Simulation summary

According to r2SCAN+rVV10 with HSE06 band edges, the WO3 (−101) (monoclinic tungsten trioxide type)–Ag (111) interface has an electron injection barrier of 0.0482 eV.

At the r2SCAN+rVV10 level, hexagonal Nb4AlC3 (0001)/Pu2C3-type Y2C3 (100), coincidence cell 2 shows an interface separation energy of 2.73 J/m2, a minimum atom–atom distance between film and substrate of 2.11 Å and an interfacial contact potential of 0.871 eV.

At the r2SCAN+rVV10 with HSE06 band edges level, orthorhombic LaOS (201)/cubic Si (110) shows an Ev(LaOS) - Ev(Si) of -0.365 eV and an Ec(LaOS) - Ec(Si) of 1.03 eV.

At the r2SCAN with HSE06 band edges level, the Nb/AlP (110) interface (remark: this method failed a lab check: a barrier's change between two contacts on one III–V crystal; this method failed a lab check: a barrier's change between two nitrides or other such compounds on Si or Ge) shows an electron injection barrier of 0.543 eV and a hole injection barrier of 1.72 eV.

At the r2SCAN+rVV10 level, cubic V3Si (111)/hexagonal MoS2 (0001) shows a minimum atom–atom distance between film and substrate of 2.26 Å and a potential step due to the interface dipole of -1.23 eV.

At the r2SCAN+rVV10 level, fcc Ag (100)/cubic GaN (100) (remark: this method failed a lab check: work of separation) shows an interface separation energy of 2.25 J/m2.

According to r2SCAN+rVV10, orthorhombic BaAg2 (011)/L12 CuAu3 (111) has an interface separation energy of 1.78 J/m2, a minimum atom–atom distance between film and substrate of 2.64 Å and an interfacial contact potential of -2.81 eV.

According to r2SCAN+rVV10 with HSE06 band edges, rhombohedral LiRhO2 (0001) covered by fluorite-type NiSi2 (110) (remark: this method failed a lab check: a barrier's change between two metals on one substrate) has an electron injection barrier of 2.27 eV and a hole injection barrier of 1.12 eV.

According to r2SCAN+rVV10 with HSE06 band edges, I-42d CuAlSe2(101) on Fm-3m CaF2(111), fit 2 has an Ev(CuAlSe2) - Ev(CaF2) of 5.34 eV and an Ec(CuAlSe2) - Ec(CaF2) of -1.84 eV.

At the r2SCAN+rVV10 level, cubic CdTe (111)B/hexagonal MoTe2 (0001) shows an interface separation energy of 0.206 J/m2, a minimum atom–atom distance between film and substrate of 3.89 Å and a potential step due to the interface dipole of 0.00473 eV.

At the r²SCAN level, zircon-type scandium arsenate shows a work of adhesion at the interface with Ag(001) calculated with the r2SCAN functional of 0.26 J/m2, a specific interfacial energy in contact with silver (001) using the r2SCAN functional of 1.43 J/m2 and a r2SCAN wetting ratio with Ag(001) of 0.13.

According to r2SCAN+rVV10 with HSE06 band edges, orthorhombic RuAs2 (101) covered by hexagonal Pm (0001), coincidence cell 2 (remark: this method failed a lab check: a barrier's change between two metals on one substrate; 4f levels left out) has an electron injection barrier of 0.513 eV and a hole injection barrier of 0.485 eV.

According to HSE06 + SOC, the GaAsP (P fraction 0.6875)/In0.375Al0.4375Ga0.1875As heterojunction on GaAs(001) has an Ec(In0.375Al0.4375Ga0.1875As) - Ec(GaAs0.3125P0.6875) of -0.0931 eV, an Ev(GaAs0.3125P0.6875) - Ev(In0.375Al0.4375Ga0.1875As) of -0.0809 eV, a theoretical band gap of GaAs0.3125P0.6875 of 1.66 eV and a theoretical band gap of In0.375Al0.4375Ga0.1875As of 1.48 eV.

At the r2SCAN+rVV10 level, bcc Na (110)/B20 PdGa (110) shows an interface separation energy of 1.42 J/m2, a minimum atom–atom distance between film and substrate of 2.78 Å and an interfacial contact potential of -1.88 eV.

According to r2SCAN+rVV10, Fm-3m Ag(111) on Fm-3m Xe(111) (remark: this method failed a lab check: work of separation) has an interface separation energy of 0.231 J/m2.

According to r2SCAN+rVV10, antiperovskite Ti3InN (100)/orthorhombic PdSi (011) has an interface separation energy of 3.06 J/m2, a minimum atom–atom distance between film and substrate of 1.83 Å and an interfacial contact potential of -1.26 eV.

At the r2SCAN+rVV10 with HSE06 band edges level, Fm-3m NiSi2(111) on P-3m1 TiS2(0001) (remark: this method failed a lab check: a barrier's change between two metals on one substrate) shows an electron injection barrier of 0.217 eV and a hole injection barrier of 0.397 eV.

According to r2SCAN+rVV10, P42/mbc PdSe(100) on Pnma MoO3(100) has an interface separation energy of 0.497 J/m2, a minimum atom–atom distance between film and substrate of 2.12 Å and a potential step due to the interface dipole of -1.21 eV.

According to r2SCAN+rVV10, 1T-PdTe2 (0001)/tetragonal PtS (101) (remark: this method failed a lab check: work of separation) has an interface separation energy of 0.839 J/m2.

According to r2SCAN+rVV10, fcc Ag (100)/thortveitite-type In2Si2O7 (010), coincidence cell 3 has a minimum atom–atom distance between film and substrate of 2.27 Å and a potential step due to the interface dipole of -0.519 eV.

At the r2SCAN+rVV10 level, bilayer MnSb2F12 (remark: this method failed a lab check: normal stiffness) shows a normal stiffness of 57.4 GPa/nm.

At the r2SCAN+rVV10 level, P21/m Pt6Si5(001) on R3m GeTe(11-20) shows a minimum atom–atom distance between film and substrate of 2.46 Å and a potential step due to the interface dipole of 0.474 eV.

At the r2SCAN+rVV10 with HSE06 band edges level, orthorhombic CoAsS (100)/tetragonal SrWO4 (001), coincidence cell 2 shows an Ev(CoAsS) - Ev(SrWO4) of 3.10 eV and an Ec(CoAsS) - Ec(SrWO4) of -1.06 eV.

According to r2SCAN+rVV10, the ZnAl2O4 (001) (spinel type)–Co (0001) interface has an interfacial separation of 2.21 Å.